Calculated properties

Task: estimate the r2SCAN+rVV10 result for HfCl4 adsorbed on amorphous Al2O3 with 7.2 F per nm² (coverage 0.90 per nm², intact) (remark: not checked against measurements; one small patch, and a learned potential made the glass; the surface is metastable, as it has a lower form; at best metastable, as a reacted form is lower in r2SCAN+rVV10).
Answer: ΔE_ads (negative means binding) -1.55 eV

Q: What does r2SCAN+rVV10 give for CH4 on hydroxylated bixbyite In2O3(111) with 3.4 bridging OH per nm² (undissociated, 0.56 molecules/nm²) (remark: not checked against measurements)?
A: The ΔE_ads (negative means binding) is -0.29 eV.

Q: What does r2SCAN+rVV10 give for ZnMe2 adsorbed on bare NiAl(110) (coverage 1.08 per nm², intact) (remark: this method missed its lab check; at best metastable, as a reacted form is lower in r2SCAN+rVV10)?
A: The ΔE_ads (negative means binding) is -0.52 eV.

Task: estimate the HSE06-D3//r2SCAN+rVV10 result for H2Se adsorbate on dimerized Si0.5Ge0.5(100), 2×1 reconstruction, every dimer atom carrying exactly one H (undissociated, 0.82 molecules/nm²) (remark: not checked against measurements; one random arrangement of the alloy).
Answer: ΔE_ads (negative means binding) -0.34 eV

Task: estimate the ωB97M-V//r2SCAN+rVV10 result for COS/α-quartz SiO2(0001), geminal silanol density 9.7 nm⁻² (undissociated, 0.70 molecules/nm²) (remark: the same calculation in r2SCAN+rVV10 missed its lab check).
Answer: ΔE_ads (negative means binding) -0.25 eV

Task: estimate the RPBE//rev-vdW-DF2 result for Al(CH3)2Cl on Ni(111) (remark: the same calculation in rev-vdW-DF2 missed its lab check; a bond is so stretched that an adsorbate may be little more than its pieces; a pose with a barely broken bond is lower; some starts fell apart, so it may be short-lived).
Answer: binding energy to the surface (negative if bound) -0.17 eV and formation energy relative to Al(s), CH4(g), HCl(g) and H2(g) 0.08 eV

Q: What does optB88-vdW//rev-vdW-DF2 give for CH3C(CH2)OH adsorbate on CoSi2(111), Si-terminated (remark: the same calculation in rev-vdW-DF2 missed its lab check)?
A: The binding energy to the surface (negative if bound) is -0.81 eV and the ΔE_form with CH4, H2O and H2 gases as the energy reference is 2.50 eV.

Q: What does rev-vdW-DF2 give for CH3CCH adsorbate on Mo3Si(110), Si-terminated (remark: this method missed its lab check)?
A: The binding energy to the surface (negative if bound) is -2.22 eV and the reaction energy of formation from gaseous CH4 and gaseous H2 is 2.62 eV.